Calculated properties

| Formula | Space group | Case | Theory | Remark | Result |
|---|---|---|---|---|---|
| interstitially incorporated La in amorphous Al2O3 | - | total charge +3, sample mean over the set of cells | r2SCAN | a learned potential made the glass | Bader charge on the lanthanum (La) atom before migration 2.19 e; net spin moment at the initial site of the migration path 0 Bohr magnetons; nearest-neighbor distance of La in the initial state of migration 2.30 Å; distortion energy of the amorphous matrix in the initial state of migration 5.47 eV |
| Ge (Fd-3m) with Sn on 3.12% of the Ge sites (1.4×10²¹ cm⁻³) | - | periodic array of neutral dopants, at the undoped r2SCAN lattice, no spin-orbit coupling, conduction band edge taken at L | TASK on r2SCAN geometries | not checked against measurements | impurity scattering potential for electrons (rms matrix element times cell volume) at q = 1.11 Å⁻¹ and 0.03 eV from the conduction band edge 36 eV Å³ |
| gaseous AsO2 | - | name: arsenic dioxide | CCSD(T)//ωB97X-D3(BJ) | not checked against measurements | vertical IE 11.45 eV; adiabatic ionisation potential (AIP) 10.66 eV; vertical electron affinity 3.32 eV; adiabatic electron affinity (AEA) 3.55 eV; VDE of the anion 3.68 eV |
| polar orthorhombic (Pca21) Hf0.75Zr0.25O2 with Sr on 6.25% of the cation sites and compensating vacancies on 3.12% of the O sites | - | stress-free, one quasi-random Hf23Zr7Sr2O62 cell, single domain, axis 1 the long one and 3 along the polarization as counted from fluorite | LDA | not checked against measurements | piezoelectric modulus e33 -1.55 C/m2; piezoelectric modulus e31 -0.93 C/m2; piezoelectric modulus e32 -1.62 C/m2; piezoelectric modulus e15 -0.15 C/m2; piezoelectric modulus e24 0.57 C/m2 |
| gas-phase fragmentation of precursor ion BH2(AsH3)⁺ to product ion BH2⁺ and neutral AsH3 | - | - | ωB97M-V//ωB97X-D3(BJ) | not checked against measurements | dissociation energy at 0 K 2.75 eV |
| gas-phase reaction LaCl3(thf) → LaCl3 + THF | - | thf: tetrahydrofuran | a collision-limit estimate on r2SCAN-D4//PBE0-D3(BJ) | not checked against measurements | log₁₀ of the upper-bound high-pressure-limit rate coefficient in s⁻¹ at 200 °C 4.9; log₁₀ of the upper-bound high-pressure-limit rate coefficient in s⁻¹ at 300 °C 7.3; log₁₀ of the upper-bound high-pressure-limit rate coefficient in s⁻¹ at 400 °C 8.9 |
| amorphous In-Ga-Zn oxide (In:Ga:Zn = 5:1:3) | - | O atom (bonded to 1 In and 3 Zn; 3.49 Å from the defect) at an O vacancy holding one H (charge +1; as H on metal; the missing O was bonded to 3 In and 1 Zn; nearest metals In at 2.0 Å, In at 2.4 Å, In at 2.5 Å, Zn at 2.9 Å and In at 3.4 Å) | r2SCAN | such values missed their lab check; a learned potential made the glass; the structure isn't a minimum in HSE06 | ¹⁷O QCC (C_Q) 3.13 MHz; quadrupole asymmetry parameter η 0.38 |
| gaseous Mg(NHtBu) | - | name: (tert-butylamido)magnesium | ωB97M-V//ωB97X-D3(BJ) | not checked against measurements | adiabatic ionisation energy to the rearranged cation 6.50 eV |
| pristine Mo(110) | - | reaction Mo(NMe2)4 → Mo(NMe2)3* + NMe2* (Mo(NMe2)4 = tetrakis(dimethylamido)molybdenum) at a full inhibitor layer of aniline (bound by aniline → C6H6N* + ½ H2; 2.6 per nm²), less one molecule per cell,, 1.54 nm² surface unit cell | optB88-vdW//r2SCAN+rVV10 | not checked against measurements; an unconfirmed saddle; its electronic state is in doubt | surface reaction barrier starting from the adsorbed state 1.33 eV |
| InGaZnO4 in the amorphous phase | - | Ga atom (bonded to 4 O at 1.82 to 1.88 Å) (the higher in coupling of 2 such), defect-free quenched configuration #1 | r2SCAN with semicore states | such values missed their lab check; a learned potential made the glass | gallium-71 quadrupolar coupling C_Q 15.8 MHz |
| monoclinic hafnium(IV) oxide | P2_1/c | Y–Si complex (Y_Hf–Si_Hf), charge -1, C1 symmetry, local vibrational mode: the highest of 3, mainly a stretch of O-Si | RPBE at r2SCAN's lattice | its lab check passed, but had no case like this; the structure may be metastable in r2SCAN | harmonic vibrational wavenumber 898 1/cm |
| missing oxygen atom in amorphous In-Ga-Zn oxide with In, Ga and Zn in the atomic ratio 3:2:1 | - | sample #5 (174 atoms), Fermi level at the CBM, relative to ½O2 | DD-PBE0 | a learned potential made the glass; not checked against measurements | ΔEf(min) + ΔEm(long-range) for charge state +2 4.26 eV |
| the gas-phase reaction BiH2(CF3) → BiH + CHF3 | - | - | PBE0-D3(BJ) | - | modulus of the imaginary harmonic frequency of the transition structure 1113 1/cm; dTS(Bi-H), breaking bond 1.845 Å; dTS(Bi-C), breaking bond 2.633 Å; C···H separation in the TS structure for the nascent bond 1.463 Å |
| the gas-phase reaction GeMe → Ge + Me | - | - | r2SCAN-D4//PBE0-D3(BJ) | - | bond dissociation enthalpy, ΔH_298 241.0 kJ/mol |
| wet-etch step in which aqueous HF2⁻ breaks the Si-O bond of the SiGe oxide model SiF3-OGe(OH)3 | - | 3 extra explicit H2O, [etchant] = 1 M, associative pathway | r2SCAN-D4/SMD//B3LYP-D4 | this method missed its lab check; no saddle was found, so a constrained structure stands in for it | G_rel of the 1st TS (forming Si–F bond, 25 °C, zero at separated reactants) 5.6 kJ/mol |
| NH2- and H-passivated Si(100)-2×1 with one of each per dimer, lined up on opposite sides of the dimer row | - | reaction N-H* + BCl3 → N-BCl2* + HCl (first ligand exchange), 1.18 nm² surface cell | HSE06-D3(BJ)//r2SCAN+rVV10 | not checked against measurements | reactant Ead (negative for exothermic adsorption) -1.63 eV; final-state energy with the by-product desorbed, referenced to the isolated reactants -0.70 eV; reaction energy from isolated reactants to adsorbed products (before desorption) -1.52 eV; volatile by-product desorption energy 0.82 eV |
| zinc-blende carborundum | - | C-vacancy-assisted migration of C-site N, path: the lowest for long-range travel, charge +2 | PBEsol | a rival form or path lies close; the pair may not be bound; not checked against measurements | migration volume (positive if pressure raises the barrier) 1.6 Å³; strain derivative of the migration barrier for biaxial strain in the (001) plane (tensile positive), minimum over orientations -205 meV/%; rate of change of the diffusion barrier with equibiaxial tensile strain in the (001) plane, highest value over orientations 301 meV/%; lower limit over orientations of the slope of hopping barrier versus tensile strain, uniaxial loading along [110] -160 meV/%; largest (most positive) strain coefficient of the migration energy among orientations, under uniaxial tension along [110] 178 meV/% |
| the gas-phase oxidative addition RhCl3 + NH3 → RhH(NH2)Cl3 | - | - | r2SCAN-D4 on a saddle from the learned potential OrbMol-v2 | not checked against measurements; DFT didn't confirm this saddle; a ground state's spin is unsure | singlet transition-state energy without ZPE relative to the free reactants 78.8 kJ/mol |
| hafnium zirconate (HfZrO4) | P2_1 | substitutional Au on the Zr site, ordered alloy | DD-RSH-CAM | - | d_min(Au–O), q = -2 2.08 Å; Au off-site displacement, q = -2 0.24 Å; d_min(Au–O), q = -3 2.07 Å; Au off-site displacement, q = -3 1.01 Å |
| Σ19 (331)[1-10] symmetric tilt grain boundary in fluorite NiSi2 | - | - | r2SCAN | not checked against measurements | grain boundary energy 0.654 J/m^2; ΔV/A 0.19 Å |
| cleavage of oxygen from surface-bound WOF, with WF and O both staying adsorbed, on tetragonal WSi2(112) terminated by silicon | - | - | rev-vdW-DF2 | - | dTS(W-O), breaking bond 3.31 Å; magnitude of the TS imaginary frequency with the slab atoms held fixed 87 1/cm; Bader charge on the adsorbate in the transition state (net) -1.31 e; change in forward activation energy on including zero-point energy -0.02 eV |
| N-site vacancy defect within a 180° ferroelectric domain wall lying in the (11-20) plane of wurtzite AlN | - | (11-20) armchair IDB, defect in the +1 charge state, 107 Å² of wall per defect, wall constrained to stay flat while moving | LDA on r2SCAN+rVV10 geometries | not checked against measurements | barrier to domain-wall motion in the defect-free reference, same wall area 1.946 eV |
| bixbyite In2O3 | Ia-3 | Ta on In's site, in its lowest form at each charge | DD-r2SCAN | not checked against measurements | ΔV_rel (q = +2, EF = EV) -1.7 Å³; relaxation volume (charge state +2, electron reservoir at the CBM) 9.7 Å³; minimum dE_f/dε over defect orientations for biaxial tensile strain in the (001) plane, q = +2, EF at the VBM 14 meV/%; maximum dE_f/dε over defect orientations for biaxial tensile strain in the (001) plane, q = +2, EF at the VBM 28 meV/%; lowest slope of formation energy vs. tensile strain among defect orientations, uniaxial stress along [110], charge +2, Fermi level at the valence band maximum 6 meV/%; upper limit over orientations of the formation energy vs. tensile strain slope, uniaxial stress along [110], charge +2, Fermi energy at the valence band edge 9 meV/% |
| (0001) surface of β-Si3N4 terminated by NH2 (6.0 nm⁻²) and NH (6.0 nm⁻²) | - | etch step (*N)2(*NH)HfF + H2O(g) → (*N)2HfF(OH)···*NH2 (H2O adding across the Hf-N back bond (to *NH); Hf in place of the reacting Si atom; the site also has a dative bond to *NH), 1.50 nm² supercell | rev-vdW-DF2//r2SCAN+rVV10 | r2SCAN+rVV10 missed its lab check on barriers | E_act (adsorbed reactants → TS) 0.47 eV; relative TS energy (separated reactants = 0) -0.19 eV; energy barrier for the reverse reaction 0.74 eV |